Crystal  Symmetry  Case  Theory  Remark  Result
β-Ga2O3  C2/m  C on O's site next to Ti on Ga's site  r²SCAN  C_O–Ti_Ga(+6) has rearranged away from the named sites; C_O–Ti_Ga(+6) may not be converged; the host may rearrange around C_O–Ti_Ga(+5); C_O–Ti_Ga(+5) may not be converged; the host may rearrange around C_O–Ti_Ga(+6)  (6+/5+) CTL above the VBM -0.02 eV
ceria (CeO₂)  Fm3̄m  V_O center  r²SCAN  a lower state of v_O(0) may be missing; a lower state of v_O(+1) may be missing  (1+/0) CTL above the VBM 2.18 eV
NiPS  Pbcn  -  HSE  -  calculated monolayer energy gap 2.37 eV
SrSnV2O8  C2/c  Al on Sn's site  r2SCAN with HSE06 band edges  -  acceptor ionization energy (0/1-) 1.30 eV; (0/1-) CTL below the CBM 3.56 eV
Sr₂Au₄Ge₃Si  P4̄m2  (001) surface, a half layer of Au termination above Ge  r²SCAN  -  vacuum work function 4.60 eV
C₁₂H₁₃O₉Rb  P1̄  -  r2SCAN+rVV10  -  exfoliation energy normalised by in-plane area 27.2 meV/Å²; exfoliation energy E_exf 32 meV atom⁻¹; monolayer ionization energy 5.65 eV; electron affinity EEA of the free-standing monolayer 1.16 eV
columbite-type magnesium niobate  -  Mg_Nb center  r2SCAN with HSE06 band edges  further charges may be stable  number of singly occupied orbitals in the 0 charge state 1; number of singly occupied orbitals in the -1 charge state 0.00; number of singly occupied orbitals in the -2 charge state 1; number of singly occupied orbitals in the -3 charge state 0.00
Tm6UO12  R-3  Mg on Tm's site, in the growth that favours it most  r2SCAN with HSE06 band edges  -  defect formation energy ΔHD,q (q = +1, EF = EV) 1.01 eV; defect formation energy ΔHD,q (q = 0, EF = EV) 1.94 eV; defect formation energy ΔHD,q (q = -1, EF = EV) 3.17 eV
Cd₂SnSiAs₄  I4̄  Sn_Si center, in the growth that favours it most  r2SCAN+rVV10 with HSE06 band edges  -  defect formation energy ΔHD,q (q = 0, EF = EV) 0.14 eV
CeSn₃  Pm3̄m  (100) surface, a half layer of CeSn termination above 2 Sn  r²SCAN  -  directionally averaged tensile surface stress 0.8 N/m
Na₃AsS₃ (sodium thioarsenite)  P2₁3  As_Na center, site 4a at 0.31 0.31 0.31  HSE  further charges may be stable  (2+/0) CTL above the VBM 1.50 eV; (2+/0) CTL below the CBM 1.93 eV
Sr2RhF7  P21/c  (10-2) surface, ending in F over 2 F, F and F, from the bulk band edges  HSE  -  electron affinity (EA) 3.54 eV
monoclinic zirconia  P2₁/c  F_O-Sc_Zr  r²SCAN  -  binding energy Eb (F_O• + Sc_Zr′ -> (F_O-Sc_Zr)×, energy cost of separating the pair) 0.46 eV
Ca0.5Y0.5Mo6S8  R-3  random alloy  r²SCAN  -  mixing energy per atom (ΔE_mix) 0.1 meV atom⁻¹; interaction parameter of mixing Ω_mix 0.006 eV per shared site; ρ 5.37 g/cc; volume in excess of the Vegard's law prediction 0.2 %
Sr₂NiCu  R3m  -  r2SCAN+rVV10  -  nearest-neighbour bond length d(Ni–Cu) 2.41 Å; nearest-neighbour bond length d(Sr–Cu) 3.11 Å; nearest-neighbour bond length d(Sr–Ni) 3.11 Å
beta-tantalum oxynitride  -  Er_Ta center  r2SCAN with HSE06 band edges  -  number of unpaired electrons outside 4f shells in charge state +4 0.00; number of unpaired electrons outside 4f shells in charge state +1 1; number of unpaired electrons outside 4f shells in charge state 0 0.00; number of unpaired electrons outside 4f shells in charge state -2 0.00
Al₈Si  I4/mmm  (110) surface, 3 Al termination above Al₂Si  r²SCAN  -  shift of the outer Al atoms toward the vacuum, relative to the slab midplane 0.06 Å
Hf2Zr2C3  C2/m  (100) surface, ending in half a plane of C over HfZr  r²SCAN  -  vacuum work function 4.72 eV
SrZnNi(PO₄)₂  P1̄  (001) surface, Sr termination above O  r2SCAN+U  -  γ_surf 0.80 J m-2
CaH₂P₂O₇ (calcium acid pyrophosphate)  C2/c  Cl_O center, site 8f at 0.19 0.17 0.17  r2SCAN with HSE06 band edges  -  (1+/1-) CTL above the VBM 4.32 eV; (1+/1-) CTL below the CBM 3.38 eV
Fe₅Al₈  I4̄3m  (100) surface, 4 Al termination above 2 Fe  r²SCAN  -  γ_surf 1.64 J m-2
V₃CP  Cmcm  dilute Al dopant  r²SCAN  it replaces P; with a chemical potential of -1.99 eV for the replaced atom  enthalpy of solution from the pure element -0.03 eV
Sr₂Rh  Fm3̄m  (110) surface, a half layer of Sr₂Rh termination above Sr₂Rh  r²SCAN  -  vacuum work function 2.51 eV
K3HSe2O8  C2/c  (20-1) surface, ending in half a plane of H over O, from the bulk band edges  HSE  -  ionization energy 8.36 eV
YAlO₃ (yttrium orthoaluminate)  Cmcm  (100) surface, 2 O termination above Y, from the bulk band edges  HSE  -  electron affinity (EA) 0.83 eV
K2NiF4-type Sr₂HfO₄  -  V_Sr center  r2SCAN with HSE06 band edges  further charges may be stable; The perfect crystal gains by a distortion that a defect or a carrier set off in another calculation, so it is probably unstable at 0 K, and these numbers are for the undistorted form  emission linewidth at room temperature for electron capture by the -1 charge state 0.70 eV
HfMo₂O₈ (hafnium molybdate)  P3̄1c  Nb_Hf center, site 4f at 1/3 2/3 0.03  r2SCAN+rVV10 with HSE06 band edges  -  (1+/0) CTL above the VBM 3.54 eV; donor ionization energy (1+/0) 1.12 eV; acceptor ionization energy (0/1-) 4.22 eV; (0/1-) CTL below the CBM 0.44 eV
GaAs (gallium arsenide)  -  (110) surface, GaAs termination above GaAs  r²SCAN  -  calculated surface bandgap Eg 0.96 eV
B2 VRu  Pm-3m  (110) surface, ending in VRu over VRu  r²SCAN  -  magnetization integrated within the sphere around each topmost V atom 1.53 μB
ScCoC₂  P4/nmm  (001) surface, ScC termination above C  r²SCAN  -  γ_surf 1.68 J m-2
K₄SnO₄ (potassium orthostannate)  P1̄  electron trapped by its own lattice distortion  r²SCAN  no self-trapped carrier was found  trapping energy 0.00 eV
4H-silicon carbide  -  Ga_Si-O_C  r²SCAN  -  binding energy Eb (Ga_Si′ + O_C•• -> (Ga_Si-O_C)•, energy cost of separating the pair) 1.82 eV; binding energy Eb (Ga_Si′ + O_C• -> (Ga_Si-O_C)×, energy cost of separating the pair) 1.18 eV; binding energy Eb (Ga_Si′ + O_C× -> (Ga_Si-O_C)′, energy cost of separating the pair) 0.64 eV